DFT results

When a Sc-on-Hf substitution in hexagonal HfPdSn (space group P6<sub>3</sub>mc) (substituted fraction x = 1/12) is calculated with r2SCAN+SOC, the mean density of states in a window of roughly ±0.4 eV centred on E<sub>F</sub> is 0.187 states/eV per atom.

We ran PBEsol on orthorhombic Ge<sub>8</sub>SiSn<sub>5</sub> (space group Imm2) and found that its mean density of states in a window of roughly ±0.4 eV centred on E<sub>F</sub> is 0.103 states/eV per atom.

We ran HSEsol on tetragonal CdPt<sub>10</sub>SbSi<sub>2</sub> (space group I4/mmm) and found that its mean density of states in a window of roughly ±0.4 eV centred on E<sub>F</sub> is 0.204 states/eV per atom, its Γ-point frequency of the computational cell's topmost phonon branch is 389.2 cm⁻¹ and its alloy formation enthalpy from the P4/mmm parent compounds Pt<sub>5</sub>CdSi and Pt<sub>5</sub>SbSi is -55.16 meV per atom.

When a Zn-on-vanadium substitution in D022 Al<sub>3</sub>V (substituted fraction x = 1/9) is calculated with HSEsol, the mean density of states in a window of roughly ±0.4 eV centred on E<sub>F</sub> is 0.172 states/eV per atom.

We ran vdW-DF3-opt1 on AlC<sub>2</sub>Zr<sub>3</sub> MAX phase (space group P6<sub>3</sub>/mmc) and found that its mean density of states in a window of roughly ±0.4 eV centred on E<sub>F</sub> is 0.318 states/eV per atom.

We ran HSE06 on P substituting for Ge (next to 2 Ge and 2 Sn) in SnGe4C (space group I-4m2) (1 in 20) and found that its mean density of states in a window of roughly ±0.4 eV centred on E<sub>F</sub> is 0.124 states/eV per atom.

When 1T-HfTe<sub>2</sub> is calculated with LDA (VWN), the mean density of states in a window of roughly ±0.4 eV centred on E<sub>F</sub> is 0.297 states/eV per atom.

We ran r2SCAN+rVV10 on a neutral Al monovacancy (14-fold site) in orthorhombic Al<sub>2</sub>CuIr (space group Cmme) (cell size N<sub>atoms</sub> = 32) and found that its mean density of states in a window of roughly ±0.4 eV centred on E<sub>F</sub> is 0.212 states/eV per atom.

We ran PBEsol on a neutral P vacancy (site 1 of 4) in Ta3NbP4 (space group Pmm2) (32-atom cell) and found that its mean density of states in a window of roughly ±0.4 eV centred on E<sub>F</sub> is 0.301 states/eV per atom.

When tetragonal AgAlZr<sub>2</sub> (space group P4/mmm) is calculated with r2SCAN, the mean density of states in a window of roughly ±0.4 eV centred on E<sub>F</sub> is 0.743 states/eV per atom.

When tetragonal Mo<sub>6</sub>Ta<sub>9</sub>V (space group P4mm) (intermediate pair) is calculated with LDA, the mean density of states in a window of roughly ±0.4 eV centred on E<sub>F</sub> is 0.917 states/eV per atom.

When a neutral Ge monovacancy (site 1 of 6) in trigonal Ge<sub>6</sub>Si<sub>5</sub>Sn<sub>5</sub> (space group P3m1) (cell size N<sub>atoms</sub> = 64) is calculated with r2SCAN+D3(BJ), the mean density of states in a window of roughly ±0.4 eV centred on E<sub>F</sub> is 0.131 states/eV per atom.

When a Ge-on-Ga substitution (site 2 of 2) in triclinic Al<sub>5</sub>Ga<sub>4</sub>Zn (space group P-1) (substituted fraction x = 1/20) is calculated with LDA, the mean density of states in a window of roughly ±0.4 eV centred on E<sub>F</sub> is 0.365 states/eV per atom.

When Sc3Ru2In3 (space group P-62m) is calculated with r2SCAN+SOC, the mean density of states in a window of roughly ±0.4 eV centred on E<sub>F</sub> is 0.654 states/eV per atom.

When a neutral As monovacancy (next to 3 Os and 6 Zr) in trigonal AsOsZr (space group P31m) (cell size N<sub>atoms</sub> = 27) is calculated with r2SCAN+SOC, the mean density of states in a window of roughly ±0.4 eV centred on E<sub>F</sub> is 0.391 states/eV per atom.

When a Lu-on-Pd substitution in L12 Cu<sub>3</sub>Pd (space group Pm-3m) (substituted fraction x = 1/8) is calculated with TM, the mean density of states in a window of roughly ±0.4 eV centred on E<sub>F</sub> is 0.359 states/eV per atom.

When a neutral Ir monovacancy (5-fold site) in tetragonal Ir<sub>3</sub>La<sub>2</sub>Si<sub>4</sub>Ti (space group P-4m2) (cell size N<sub>atoms</sub> = 30) is calculated with r2SCAN, the mean density of states in a window of roughly ±0.4 eV centred on E<sub>F</sub> is 0.581 states/eV per atom.

When tetragonal MoNb<sub>3</sub> (space group P4/mmm) is calculated with r2SCAN-L, the mean density of states in a window of roughly ±0.4 eV centred on E<sub>F</sub> is 1.165 states/eV per atom.

We ran HISS on hexagonal Ba<sub>2</sub>CuPtSb<sub>2</sub> (space group P-6m2) (remark: doubtful) and found that its mean density of states in a window of roughly ±0.4 eV centred on E<sub>F</sub> is 0.250 states/eV per atom.

When Lu substituting for Rh in A15 Cr3Rh (space group Pm-3n) (25% Lu) is calculated with EV93, the mean density of states in a window of roughly ±0.4 eV centred on E<sub>F</sub> is 1.201 states/eV per atom.

We ran PBEsol on tetragonal Ni<sub>2</sub>Se<sub>4</sub>Zn (space group I4<sub>1</sub>/amd) and found that its mean density of states in a window of roughly ±0.4 eV centred on E<sub>F</sub> is 0.598 states/eV per atom.

When a Si-on-Ge substitution (site 8 of 9) in rhombohedral CGe<sub>9</sub> (space group R3m) (substituted fraction x = 1/36) is calculated with GFN1-xTB (tight binding), the mean density of states in a window of roughly ±0.4 eV centred on E<sub>F</sub> is 0.132 states/eV per atom.

When tetragonal SSnTe (space group I4<sub>1</sub>md) is calculated with AM05, the mean density of states in a window of roughly ±0.4 eV centred on E<sub>F</sub> is 0.390 states/eV per atom.

When D88 Si<sub>3</sub>Zr<sub>5</sub> is calculated with PBEsol, the mean density of states in a window of roughly ±0.4 eV centred on E<sub>F</sub> is 0.523 states/eV per atom.

When a neutral Ta-on-Mn antisite in cubic MnTa<sub>3</sub> (space group Pm-3n) (cell size N<sub>atoms</sub> = 32) is calculated with r2SCAN-L, the mean density of states in a window of roughly ±0.4 eV centred on E<sub>F</sub> is 1.043 states/eV per atom.

We ran PBEsol on a neutral Na interstitial in elpasolite F<sub>6</sub>NaRb<sub>2</sub>V (cell size N<sub>atoms</sub> = 30) and found that its mean density of states in a window of roughly ±0.4 eV centred on E<sub>F</sub> is 0.391 states/eV per atom, its spin polarisation near the Fermi level is 100 %, its total magnetic moment per cell is 7 μ_B and its maximum site-projected spin moment is 1.935 μ_B.

We ran HSE06 on a Ga-on-Pt substitution in L1₂-ordered AgPt<sub>3</sub> (x_Ga = 16.7%) and found that its mean density of states in a window of roughly ±0.4 eV centred on E<sub>F</sub> is 0.434 states/eV per atom.

When a neutral C interstitial in Nb2WCrC2 (space group P4mm) (24-atom cell) is calculated with MS1, the mean density of states in a window of roughly ±0.4 eV centred on E<sub>F</sub> is 0.479 states/eV per atom.

We ran HSE06 on the neutral H interstitial in tetragonal Ga<sub>9</sub>Mg<sub>2</sub>Zn (space group P4/mmm) (cell size N<sub>atoms</sub> = 24) and found that its mean density of states in a window of roughly ±0.4 eV centred on E<sub>F</sub> is 0.282 states/eV per atom.

When an Al-on-Zn substitution in cubic AgLaZn<sub>2</sub> (space group Fm-3m) (substituted fraction x = 1/16) is calculated with PBEsol, the mean density of states in a window of roughly ±0.4 eV centred on E<sub>F</sub> is 0.431 states/eV per atom.

We ran r2SCAN+SOC on a Sc-on-Hf substitution in monoclinic C<sub>3</sub>HfTi<sub>5</sub> (space group C2/m) (substituted fraction x = 1/4) and found that its mean density of states in a window of roughly ±0.4 eV centred on E<sub>F</sub> is 0.627 states/eV per atom.

We ran r2SCAN+D3(BJ)-ATM on NbTi3O8 (space group C2/m) and found that its mean density of states in a window of roughly ±0.4 eV centred on E<sub>F</sub> is 0.485 states/eV per atom.